When an extra Hf atom in amorphous Pd80Si20 (relaxed from the largest voids, mean over sites) is calculated with RPBE on r2SCAN geometries (remark: not checked against measurements; a learned potential made the glass), the solution energy (against bulk Hf) is -1.52 eV.
When W substituting for Al at the coincidence interface of NiAl(110) with bcc Ta(110) (one solute atom per 0.70 nm², matched at 2:3 surface cells, rotated by 0°, Ta strained by 0.1% and 0.1%) is calculated with r2SCAN meta-GGA (remark: this method missed its lab check; an idealized interface, with no sites tried inside the Ta; the conductor would break within itself first), the Rice-Wang change in the work of separation per solute atom (negative if embrittling) (solute on the NiAl fracture surface) is 0.12 eV and the change in the work of separation per area (solute on the NiAl fracture surface) is 0.03 J/m².
We ran HSE06 on r2SCAN geometries on an In atom (with a share of the trapped electrons; neighbours O at 2.07, 2.19 and 2.27 Å; nearest metal In at 3.05 Å; 4.07 Å from the defect) at interstitial H (charge -1; as a hydroxyl; nearest metals In at 2.6 Å, In at 2.7 Å, In at 2.8 Å, In at 2.8 Å and In at 2.9 Å) in amorphous-phase In2O3 (remark: such values missed their lab check, which had only other elements; a learned potential made the glass; metals trap two of the electrons, and in HSE06 such forms are almost never as stable as charge +1; includes a lasting rearrangement of the glass) and found that its quadrupole coupling C_Q of ¹¹⁵In is -356 MHz and its field-gradient asymmetry η is 0.53.
We ran r2SCAN+rVV10 on rev-vdW-DF2 geometries on an ordered monolayer of the thiol C4H10S (R-SH → RS* + ½ H2, R = butyl) on uncoated beta-Mo2N(001) (remark: this kind of calculation missed its lab check; r2SCAN+rVV10's magnetism here may be an artefact) and found that its packing density with the lowest energy per molecule (out of 3.69 and 5.54) is 3.69 molecules/nm².
We ran LC-ωPBE-D3(BJ)/SMD//B3LYP-D4 on Hf–O bond cleavage by HCl in the hafnium silicate cluster model HfF3-OSi(OH)3 in aqueous solution (3 further explicit waters, etchant at 1 mol/L, its parts already together, a path on which the metal first binds the new group) (remark: this method missed its lab check; includes the metal's uptake of water; the metal may hold too few waters; forms with a further bridge, which can be much lower, were left out) and found that its Gibbs energy of the reactant complex relative to the separated reactants (25 °C) is -75.1 kJ/mol, its Gibbs energy of the first transition state relative to the separated reactants (Hf-Cl forms, 25 °C) is -33.2 kJ/mol, its Gibbs energy of the first intermediate relative to the separated reactants (with the bond whole and a new group other than water on the metal, 25 °C) is -63.3 kJ/mol, its Gibbs energy of the second intermediate relative to the separated reactants (with the bond whole and a new group other than water on the metal, 25 °C) is -68.9 kJ/mol and its Gibbs energy of the third transition state relative to the separated reactants (Hf-O breaks, 25 °C) is -48.0 kJ/mol.
We ran r2SCAN meta-GGA on a Ga atom (bonded to 6 O; 4.00 Å from the defect) at an O vacancy (charge +2; the missing O was bonded to 3 Ga; nearest metals Ga at 2.4 Å, Ga at 2.7 Å, Ga at 2.9 Å, Ga at 3.3 Å and Ga at 3.5 Å) in In-Ga-Zn oxide (amorphous, 1:4:1 metal atomic ratio) (remark: such values missed their lab check; a learned potential made the glass) and found that its quadrupole coupling C_Q of ⁷¹Ga is -21.8 MHz and its field-gradient asymmetry η is 0.16.
When a sulfur-for-oxygen substitution paired with a lanthanum-for-hafnium substitution in baddeleyite-type hafnia (charge +1, on the O site with 3 Hf at 2.04 to 2.14 Å, atom: Hf with 6 O at 2.03 to 2.26 Å and 1 S at 2.52 Å, 2.3 Å from the defect) is calculated with r2SCAN ΔSCF (remark: such values missed their lab check, which had only other elements; the frozen core may make Hf's shifts 10 to 20% too large), the core-level Hf 4f binding-energy shift (relative to the perfect crystal) is 0.22 eV, the initial-state part of the Hf 4f shift (relative to the perfect crystal) is 0.38 eV and the final-state (screening) part of the Hf 4f shift (relative to the perfect crystal) is -0.16 eV.
When an O atom (bonded to 1 In, 1 Ga and 1 Zn; 2.43 Å from the defect) at an O vacancy (charge +2; the missing O was bonded to 1 In, 1 Ga and 1 Zn; nearest metals Zn at 1.7 Å, Ga at 1.9 Å, In at 2.3 Å, Ga at 3.5 Å and Ga at 3.8 Å) in In-Ga-Zn oxide (amorphous, 2:3:1 metal atomic ratio) is calculated with r2SCAN meta-GGA (remark: such values missed their lab check; a learned potential made the glass), the quadrupole coupling C_Q of ¹⁷O is 4.20 MHz and the field-gradient asymmetry η is 0.51.
When cubic cadmium selenide (CdSe) (F-43m) is calculated with RPBE, the lattice constant a is 6.284 Å. In the lab, CdSe (F-43m) shows a = 6.052 Å (cubic).
When gaseous V(NEtMe)2 (name: bis(ethylmethylamido)vanadium) is calculated with G0W0@ωB97X-D3(BJ)//ωB97X-D3(BJ) (remark: not checked against measurements), the binding energy of occupied level 13 (counted from the highest, with levels of like energy grouped) is 13.6 eV, the binding energy of occupied level 14 (counted from the highest, with levels of like energy grouped) is 13.8 eV, the binding energy of occupied level 15 (counted from the highest, with levels of like energy grouped) is 14.2 eV, the binding energy of occupied level 16 (counted from the highest, with levels of like energy grouped) is 14.7 eV, the binding energy of occupied level 17 (counted from the highest, with levels of like energy grouped) is 15.6 eV and the binding energy of occupied level 18 (counted from the highest, with levels of like energy grouped) is 15.9 eV.
When the second transition state in the aqueous cleavage of the Si-H bond of Si(SiH3)(OH)2-H (a cluster model of silicon) by NH2O⁻ (3 further explicit waters, etchant at 1 mol/L, associative path; at this point: Si-H breaks) is calculated with B3LYP-D4/C-PCM, the Si-H distance (bond to the leaving group) is 2.651 Å and the magnitude of the imaginary frequency is 164 cm-1.
When the reaction Rh(CH2CHCHCH2)(Cp)* → Rh(cyclo[CCHCHCHCH])(CH2CHCHCH2)* + H* on Rh(111) is calculated with harmonic transition-state theory on RPBE//rev-vdW-DF2 (remark: an adsorbate's ring lies on the surface, and has nearly left its metal), the log10 of the forward rate constant in s⁻¹ (200 °C) is 6.4, the log10 of the forward rate constant in s⁻¹ (300 °C) is 7.4, the log10 of the forward rate constant in s⁻¹ (400 °C) is 8.2 and the log10 of the backward rate constant in s⁻¹ (300 °C, per site at unit coverages) is 1.9.